amorphous In-Ga-Zn oxide (In:Ga:Zn = 1:2:1), H atom (neighbours In at 1.79 Å (which has 5 O), Ga at 2.02 Å (5 O), Zn at 2.04 Å (4 O); nearest O at 2.37 and 2.41 Å) at an O vacancy with one H 3.8 Å away (charge 0; as H on metal; the missing O was bonded to 1 In and 2 Ga; the metals nearest to the vacant site are In at 1.5 Å, Ga at 1.8 Å, Zn at 2.3 Å, Ga at 2.8 Å and Zn at 3.7 Å) by HSE06 on r2SCAN geometries (remark: a learned potential made the glass; this form is never the stable one in HSE06) -> s-orbital spin population in the atom's PAW sphere 0.005 electrons
α-AlF$_{3}$(01$\bar{1}$2) + 1 AlF$_{3}$, ligand transfer F* + TiCl4 → Cl* + TiFCl3, which hands Cl to the added Al atom (originally bonded to 5 F; already with 2 Cl in place of as many F), A = 1.92 nm² per surface cell by RPBE//r2SCAN+rVV10 (remark: not checked against measurements; a state may be metastable) -> reaction energy with the surface in its lowest-energy configuration found, separated reactants to separated products 0.25 eV
the gas-phase oxygen transfer Ir(CH2CHCH2)(CO)3 + N2O → IrO(CH2CHCH2)(CO)3 + N2 by PW6B95-D3(BJ)//ωB97X-D3(BJ) (remark: the same calculation in ωB97M-V missed its lab check on activation energies; a far lower saddle may exist) -> enthalpy of the singlet transition state for step 2 of 2 relative to the separated reactants at 298 K 4.2 kJ mol⁻¹
surface step SiH$_{3}$CH$_{3}$* → CH$_{3}$* + SiH$_{3}$* on Si-terminated tetragonal MoSi$_{2}$(112) with a preadsorbed C$_{6}$H$_{6}$ coverage of 1.8 nm⁻², lateral cell area: 1.65 nm² by RPBE//rev-vdW-DF2 (remark: an adsorbed state may be short-lived) -> reverse activation energy relative to the separately adsorbed products 2.35 eV
hexagonal titanium silicon carbide (Ti$_{3}$SiC$_{2}$) (space group #194), $\mathrm{Nb_{Ti}}$ defect, lowest-energy inequivalent site by r2SCAN meta-GGA (remark: not checked against measurements) -> heat of solution of niobium (references: bulk Nb and bulk Ti) 0.44 eV
gas-phase formation of Sn(SiCl$_{3}$)Cl and HCl from SnCl$_{2}$ and SiHCl$_{3}$ by silylation by CCSD(T)//ωB97X-D3(BJ) (remark: not checked against measurements; its basis overbinds saddles with such heavy atoms, so the barrier is probably too low) -> activation enthalpy ΔH‡ at 298 K for the singlet pathway from isolated reactants 139.1 kJ mol⁻¹
BH$_{2}$ adsorbed on Ru(10$\bar{1}$5) precovered with 2.4 Me-amd per nm², 1.69 nm² cell, Me-amd: N,N'-dimethylacetamidinate by optB88-vdW//rev-vdW-DF2 (remark: the same calculation in rev-vdW-DF2 missed its lab check on clean surfaces; the clean surface's cell may differ in width) -> adsorption energy penalty vs. the clean surface (positive = weaker binding) 0.33 eV
N DB with three Ga back bonds near the Al$_{2}$SiO$_{5}$/(0001) GaN interface, 1.0 Å into the GaN from interface 2, the N face, (000-1), of GaN against Al2SiO5, total charge 0, reaction: N-H → bare N + H on a nearby anion by r2SCAN meta-GGA (remark: one path at one site in one model; not checked against measurements) -> energy barrier from the initial state to the transition state 1.87 eV